Computed values

carbon in R-3 / PET-OMat-S (machine-learned potential) / total energy with respect to the diamond structure 820.7 meV atom⁻¹
hcp tin / AM05 (remark: doubtful: it includes the strain energy of another functional's geometry) / total energy with respect to the diamond structure 8.59 meV atom⁻¹
hexagonal-diamond germanium / PBEsol / total energy with respect to the diamond structure 15.08 meV atom⁻¹
silicon-XII / LDA / total energy with respect to the diamond structure 119.5 meV atom⁻¹